First-principles data

Formula  Space group  Method  Lowest optical phonon at the zone centre (negative if imaginary) [cm⁻¹]
Cl6 K3 P1  Fm-3m  MACE-MPA-0 (machine-learned potential)  -62.85